Computed values

Compound  Space group  Theory  Volumetric mass density [g/cc]  ΔE vs. competing phases [meV per atom]  Cohesive energy per atom [eV per atom]  experiment
LaOF  P42/mmc  r2SCAN  6.08  61  6.65  LaOF (CaF2 type, Fm-3m): density = 6 g/cm³ (X-ray density from lattice constants, X-ray diffraction)